When MgCd3Se3Te (Pmm2) (+1% biaxial strain in the (001) plane) is calculated with r²SCAN, the a-axis length is 4.102 Å, the unit-cell parameter b is 5.808 Å, the cell parameter along the c axis is 8.095 Å, the ρ_calc is 6.252 g/cc, the mean nearest-neighbor separation is 2.828 Å and the minimum distance from Cd to its nearest neighbors is 2.837 Å.
When Ni2Ti3O8 (#12) is calculated with TASK, the highest spin magnetic moment among all atomic sites is 1.685 μ_B.
We ran r2SCAN+D3(BJ) on Zn2SSe (P-4m2) (remark: doubtful: it includes the strain energy of another functional's geometry) and found that its ΔE (vs. Cm phase) is -4.28 meV atom⁻¹.
When HfFeRhIn (#216) (on the lattice of HfFeRhAl) is calculated with r²SCAN, the net spin moment is 0.01 μB/atom.
We ran r²SCAN on TiNbN2 (#123) (-0.8% biaxial strain in the (001) plane) and found that its calculated E_gap is 0.00 eV.
We ran PBEsol on LaPt5 (#160) and found that its ρ_calc is 17.39 g/cc, its mean nearest-neighbor separation is 2.794 Å, its a-axis length is 5.319 Å, its cell parameter along the c axis is 13.03 Å and its ⟨d⟩ from the La site to its 16 NNs is 3.154 Å.
We ran PBEsol on hafnium germanate (#65) and found that its polycrystalline transverse sound velocity is 3.808 km s⁻¹ and its elastic-constant Debye temperature TD is 569.6 K.
We ran r²SCAN on Pd8In2SnPbSb4 (#65) and found that its ρ_calc is 9.498 g/cc, its mean nearest-neighbor separation is 2.717 Å, its a-axis length is 8.568 Å, its unit-cell parameter b is 11.25 Å, its cell parameter along the c axis is 6.868 Å and its ⟨d⟩ from the Pd site to its 6 NNs is 2.769 Å.